Computed values

mBEEF predicts that the (10-11) surface of Ir4Rh [R-3m] (4.7 Å film) has a D(E) averaged from about 0.2 eV below to about 0.2 eV above EF of 1.455 states/eV per atom.
PBEsol gives the TiTa (100) surface [P4/nmm, no. 129] (film thickness 4.9 Å) a D(E) averaged from about 0.2 eV below to about 0.2 eV above EF of 1.300 states/eV per atom.